| Compound | Case | Functional | Remark | Reaction energy of the ligand's uptake [eV] |
|---|---|---|---|---|
| LaF3 (0001) | reaction La* + F* + CH3COOH(g) → La(CH3COO)* + HF(g) at a top La atom (originally bonded to 9 F), surface unit cell of 1.33 nm² | ωB97M-V//r²SCAN+rVV10 | not checked against measurements | -0.12 |
| F-covered bixbyite In2O3(111) with 3.4 F atoms per nm² | reaction In(acac)* + F* + Sn(acac)2(g) → In(acac)2* + SnF(acac)(g) at a top In atom (originally bonded to 3 O and 3 F), surface unit cell of 1.78 nm² | RPBE//r²SCAN+rVV10 | not checked against measurements; a state may be metastable | 1.01 |
| ZrF4 (β polymorph), (-111) surface | reaction Zr(hfac)3* + F* + Hhfac(g) → Zr(hfac)4* + HF(g) at a top Zr atom (originally bonded to 6 F), surface unit cell of 1.80 nm² | ωB97M-V//r²SCAN+rVV10 | not checked against measurements; a state may be metastable; crowded by its periodic images | 1.09 |
| amorphous HfF4 (a-HfF4) | reaction Hf* + F* + Sn(acac)2(g) → Hf(acac)* + SnF(acac)(g) at a top Hf atom (originally bonded to 6 F), surface unit cell of 1.39 nm² | HSE06-D3(BJ)//r²SCAN+rVV10 | not checked against measurements; one site of one small amorphous model | -1.22 |
| clean amorphous Al2O3 surface | reaction AlCl3* + pyridine(g) → AlCl3(py)* (py = pyridine) at a top Al atom (originally bonded to 3 O), surface unit cell of 1.11 nm² | HSE06-D3(BJ)//r²SCAN+rVV10 | not checked against measurements; a state may be metastable; one patch of a glass that a learned potential made | -1.33 |
| (01-12) face of α-AlF3 after addition of one AlF3 formula unit | reaction Al* + F* + H2(g) → AlH* + HF(g) at the added Al atom (originally bonded to 5 F), surface unit cell of 1.92 nm² | rev-vdW-DF2//r²SCAN+rVV10 | not checked against measurements | 1.61 |
| fluorinated anatase TiO2(101) with an F coverage of 10.3 nm⁻² | reaction Ti(CH3)2* + F* + Al(CH3)3(g) → Ti(CH3)3* + AlF(CH3)2(g) at a top Ti atom (originally bonded to 4 O and 2 F), surface unit cell of 1.16 nm² | RPBE//r²SCAN+rVV10 | not checked against measurements; a state may be metastable | 1.72 |
| HfO2(-111) (monoclinic, chlorinated surface, 9.2 Cl/nm²) | reaction Hf(CH3)* + Cl* + CH4(g) → Hf(CH3)2* + HCl(g) at a top Hf atom (originally bonded to 4 O and 3 Cl), surface unit cell of 1.31 nm² | rev-vdW-DF2//r²SCAN+rVV10 | not checked against measurements; includes the strain of a crowded layer; may include a rearrangement of the surface | 2.12 |
| fluorinated wurtzite ZnO(10-10) with 11.9 F/nm² | reaction Zn(C2H5)* + F* + C2H6(g) → Zn(C2H5)2* + HF(g) at a top Zn atom (originally bonded to 4 F and 1 O), surface unit cell of 1.34 nm² | rev-vdW-DF2//r²SCAN+rVV10 | not checked against measurements; a state may be metastable; the surface is metastable, as it has a lower form | 1.55 |
| fluorinated monoclinic ZrO2(-111), with 18.0 F per nm² | reaction Zr* + F* + HCOOH(g) → Zr(HCOO)* + HF(g) at a top Zr atom (originally bonded to already come out onto the surface, 6.4 Å from its site, and has 6 F), in a rebuilt form of the surface, 1.33 nm² cell | ωB97M-V//r²SCAN+rVV10 | not checked against measurements; includes a rearrangement of the surface; the surface has many rebuilt forms, and lower ones may exist; the surface is metastable, as it has a lower form | -0.49 |
| LiF(100) | reaction Li* + F* + Al(CH3)3(g) → Li(CH3)* + AlF(CH3)2(g) at a top Li atom (originally bonded to 5 F), 1.18 nm² cell | ωB97M-V//r²SCAN+rVV10 | not checked against measurements | 1.45 |
| CuCl2 (001) | reaction Cu* + CH3CN(g) → Cu(CH3CN)* at a top Cu atom (originally bonded to 4 Cl), surface unit cell of 1.67 nm² | r²SCAN+rVV10 | not checked against measurements; a lower magnetic state may exist; a state may be metastable; another spin state is close in energy; includes a change of distant moments | 0.22 |
| NiCl2 (10-14) | reaction Ni(NMe3)* + NMe3(g) → Ni(NMe3)2* at a top Ni atom (originally bonded to 5 Cl), surface unit cell of 1.44 nm² | RPBE//r²SCAN+rVV10 | not checked against measurements | 1.24 |
| InF3(01-12) | reaction In(OCH3)2* + F* + CH3OH(g) → In(OCH3)3* + HF(g) at a top In atom (originally bonded to 6 F), 1.17 nm² cell | HSE06-D3(BJ)//r²SCAN+rVV10 | not checked against measurements | 0.29 |
| YF3(010) | reaction Y(acac)* + F* + Sn(acac)2(g) → Y(acac)2* + SnF(acac)(g) at a top Y atom (originally bonded to 8 F), 1.66 nm² cell | r²SCAN+rVV10 | not checked against measurements; a state may be metastable | -0.15 |
| GaF3(01-12) surface with one added formula unit of GaF3 | reaction Ga(CH3)2* + F* + CH4(g) → Ga(CH3)3* + HF(g) at the added Ga atom (originally bonded to 6 F), surface unit cell of 2.01 nm² | rev-vdW-DF2//r²SCAN+rVV10 | not checked against measurements; a state may be metastable | 1.79 |
| ZnF2 (110) | reaction Zn* + F* + C2H6(g) → Zn(C2H5)* + HF(g) at a top Zn atom (originally bonded to 5 F), surface unit cell of 1.65 nm² | RPBE//r²SCAN+rVV10 | not checked against measurements; a state may be metastable | 2.42 |
| fluorine-terminated m-ZrO2(-111) with a F surface density of 18.0 nm⁻² | reaction Zr(C2H5)3* + F* + C2H6(g) → Zr(C2H5)4* + HF(g) at a top Zr atom (originally bonded to already come out onto the surface, 6.4 Å from its site, and has 6 F), 1.33 nm² cell of a rebuilt version of the surface | RPBE//r²SCAN+rVV10 | not checked against measurements; includes a rearrangement of the surface; the surface has many rebuilt forms, and lower ones may exist; the surface is metastable, as it has a lower form | 2.99 |
| CoO(100) at zero adsorbate coverage | reaction Co(acac)* + Hacac(g) → Co(acac)2* + H* (on O) at a top Co atom (originally bonded to 5 O), surface unit cell of 1.42 nm² | rev-vdW-DF2//r²SCAN+rVV10 | not checked against measurements; its electronic state is in doubt | -1.45 |
| Co(0001) surface with an adatom | reaction CoCl2* + TMEDA(g) → CoCl2(TMEDA)* (TMEDA = tetramethylethylenediamine) at the added Co atom (originally bonded to 3 Co), surface unit cell of 1.31 nm² | RPBE//r²SCAN+rVV10 | not checked against measurements; a ligand lies nearer to the terrace than to the adatom; a state may be metastable | -0.37 |
| F-covered bixbyite Y2O3(111) with 3.1 F atoms per nm² | reaction YCl* + F* + HCl(g) → YCl2* + HF(g) at a top Y atom (originally bonded to 3 O and 3 F), surface unit cell of 1.94 nm² | rev-vdW-DF2//r²SCAN+rVV10 | not checked against measurements; a state may be metastable | 0.10 |
| HfF4 (100) | reaction Hf(CH3)* + F* + CH4(g) → Hf(CH3)2* + HF(g) at a top Hf atom (originally bonded to 6 F), surface unit cell of 1.52 nm² | HSE06-D3(BJ)//r²SCAN+rVV10 | not checked against measurements | 2.48 |
| NiO(100) at zero adsorbate coverage | reaction Ni(CH3COO)* + CH3COOH(g) → Ni(CH3COO)2* + H* (on O) at a top Ni atom (originally bonded to 5 O), surface unit cell of 1.38 nm² | r²SCAN+rVV10 | not checked against measurements | -0.97 |
| MgF2 (110) | reaction Mg* + NH3(g) → Mg(NH3)* at a top Mg atom (originally bonded to 5 F), surface unit cell of 1.58 nm² | HSE06-D3(BJ)//r²SCAN+rVV10 | not checked against measurements | -1.37 |
| exposed (100) plane of delta-phase ZnCl2 | reaction Zn(C2H5)* + Cl* + C2H6(g) → Zn(C2H5)2* + HCl(g) at a top Zn atom (originally bonded to 4 Cl), surface unit cell of 1.82 nm² | HSE06-D3(BJ)//r²SCAN+rVV10 | not checked against measurements; a state may be metastable | 2.20 |
| amorphous AlOF (a-AlOF) | reaction Al(NMe2)* + F* + HNMe2(g) → Al(NMe2)2* + HF(g) at a top Al atom (originally bonded to 4 F and 2 O), 1.39 nm² cell of a rebuilt version of the surface | r²SCAN+rVV10 | not checked against measurements; one site of one small amorphous model | 0.94 |
| CoCl2(10-14) | reaction Co* + NMe3(g) → Co(NMe3)* at a top Co atom (originally bonded to 5 Cl), 1.49 nm² cell | rev-vdW-DF2//r²SCAN+rVV10 | not checked against measurements | -1.04 |
| LaCl3 (10-10) | reaction La* + PMe3(g) → La(PMe3)* at a top La atom (originally bonded to 8 Cl), surface unit cell of 1.96 nm² | RPBE//r²SCAN+rVV10 | not checked against measurements | -0.40 |
| amorphous HfOF2 (a-HfOF2) | reaction HfCl3* + F* + SiCl4(g) → HfCl4* + SiFCl3(g) at a top Hf atom (originally bonded to 6 F), surface unit cell of 1.39 nm² | r²SCAN+rVV10 | not checked against measurements; a state may be metastable; one site of one small amorphous model | 0.08 |
| fluorinated β-Ga2O3(010) with 11.6×10¹⁴ F/cm² | reaction Ga* + pyridine(g) → Ga(py)* (py = pyridine) at a top Ga atom (originally bonded to 3 F and 2 O), surface unit cell of 1.37 nm² | RPBE//r²SCAN+rVV10 | not checked against measurements; the surface is metastable, as it has a lower form | -1.05 |
| fluorinated (110) face of rutile-phase SnO2 carrying 9.3 fluorine atoms per square nanometer | reaction SnH* + F* + H2(g) → SnH2* + HF(g) at a top Sn atom (originally bonded to 5 O and 1 F), surface unit cell of 1.29 nm² | rev-vdW-DF2//r²SCAN+rVV10 | not checked against measurements; a state may be metastable; sensitive to the slab's thickness | 2.25 |